{"compound": "Sb4S3", "space_group": "R-3m", "method": "rev-vdW-DF2", "energy of formation [eV/atom]": -0.2}